According to SG4, LaAgCuZn₃ in Amm2, No. 38 has a calculated energy band gap of 0.00 eV.
According to HSE06 hybrid DFT, Ba₃SrO₄ in Cmmm, No. 65 has a calculated smallest valence-to-conduction band gap at the same k-point of 3.395 eV.